Crystal	Symmetry	System	Method	Remark	Result
Sb2SeS2	Pnma	light: 638, lifetime: 1, gap: HSE06, bands: semilocal, shift: 0.35	a photovoltaic cell's simulation (drift-diffusion from r2SCAN and HSE06, with an input set by hand)	with an input set by hand	PCE under a 638 nm laser 50.6 %; open-circuit voltage (VOC) at a laser wavelength of 638 nm 1.22 V; short-circuit responsivity under a 638 nm laser 503 mA/W; FF (laser, λ = 638 nm) 82 %
CdZn3Si4As8	P1	-	a photovoltaic cell's simulation (drift-diffusion, with HSE06's gap and AMSET on r2SCAN's bands)	-	PCE under a 638 nm laser 52.2 %; FF (laser, λ = 638 nm) 82 %; short-circuit responsivity under a 638 nm laser 490 mA/W; open-circuit voltage (VOC) at a laser wavelength of 638 nm 1.30 V
Cu10In4Ga5AlS20	I-4	-	a photovoltaic cell's simulation (drift-diffusion, with HSE06's gap and AMSET on r2SCAN's bands)	-	PCE under a 638 nm laser 54.9 %; FF (laser, λ = 638 nm) 81 %; short-circuit responsivity under a 638 nm laser 502 mA/W; open-circuit voltage (VOC) at a laser wavelength of 638 nm 1.35 V
Cu3In3Ga2P2S6	P-42c	-	a photovoltaic cell's simulation (drift-diffusion, with HSE06's gap and AMSET on r2SCAN's bands)	-	PCE under a 638 nm laser 48.5 %; FF (laser, λ = 638 nm) 84 %; short-circuit responsivity under a 638 nm laser 486 mA/W; open-circuit voltage (VOC) at a laser wavelength of 638 nm 1.19 V
Sr4PbTe5	I4/m	light: 638, lifetime: 1, gap: HSE06, bands: semilocal	a photovoltaic cell's simulation (drift-diffusion, with HSE06's gap and AMSET on r2SCAN's bands)	-	PCE under a 638 nm laser 0.00 %
Al4SbAs3	P-43m	light: 638, lifetime: 1, gap: HSE06, bands: semilocal	a photovoltaic cell's simulation (drift-diffusion, with HSE06's gap and AMSET on r2SCAN's bands)	-	PCE under a 638 nm laser 23.1 %; open-circuit voltage (VOC) at a laser wavelength of 638 nm 0.72 V; short-circuit responsivity under a 638 nm laser 442 mA/W; FF (laser, λ = 638 nm) 72 %
Ca2PbTe3	Immm	light: 638, lifetime: 1, gap: HSE06, bands: semilocal	a photovoltaic cell's simulation (drift-diffusion, with HSE06's gap and AMSET on r2SCAN's bands)	-	PCE under a 638 nm laser 55.8 %; open-circuit voltage (VOC) at a laser wavelength of 638 nm 1.27 V; short-circuit responsivity under a 638 nm laser 513 mA/W; FF (laser, λ = 638 nm) 86 %
CuZnSiPSe2	I-42d	light: 638, lifetime: 1, gap: HSE06, bands: semilocal	a photovoltaic cell's simulation (drift-diffusion, with HSE06's gap and AMSET on r2SCAN's bands)	-	PCE under a 638 nm laser 49.4 %; open-circuit voltage (VOC) at a laser wavelength of 638 nm 1.38 V; short-circuit responsivity under a 638 nm laser 469 mA/W; FF (laser, λ = 638 nm) 76 %
HgBeSe2	I-42d	light: 638, lifetime: 1, gap: HSE06, bands: semilocal	a photovoltaic cell's simulation (drift-diffusion, with HSE06's gap and AMSET on r2SCAN's bands)	-	PCE under a 638 nm laser 41.7 %; open-circuit voltage (VOC) at a laser wavelength of 638 nm 1.38 V; short-circuit responsivity under a 638 nm laser 389 mA/W; FF (laser, λ = 638 nm) 78 %